Compound; Symmetry; System; Method; Remark; Result
Co5Al; P-62m; (10-10) surface, 3.7 Å film; PBEsol; -; "mean distance to the nearest neighbour 2.331 Å; distance between the film's outermost nuclei 2.340 Å; shortest distance between two atoms 2.268 Å"
RhPdSe3; R-3, no. 148; Rh-site Nb, 1 in 6; PBEsol+DMFT; -; "largest lasting moment of a d shell in the paramagnet 0.134 μB; largest instantaneous moment of a d shell 1.706 μB"
BiAuRb2Cs3Sb; R3m, no. 160; -; r²SCAN; -; mean electron effective mass 0.20 m_e
AgBi2O3F; P21/m; Ca substituting for Ag, 1 in 4; r2SCAN+rVV10; -; substitution energy -3.9 eV
BiInCs2I6; R-3, no. 148; Bi-site Sb, 1 in 4; RS-DDH; -; "computed widest gap near the Fermi level 1.580 eV; computed gap between filled and empty levels 1.580 eV"
SnZnBa; Cmc21, no. 36; -; r²SCAN; -; density of states within about 0.4 eV of the Fermi level 0.278 states/eV per atom
HfTi3Mn2; P4/mmm; -; HSE06; doubtful: it includes the strain energy of another functional's geometry; formation energy 0.4 eV/atom
GaPdBa (110); P213, no. 198; 9.6 Å film; HSE12; -; density of states within about 0.2 eV of the Fermi level 0.491 states/eV per atom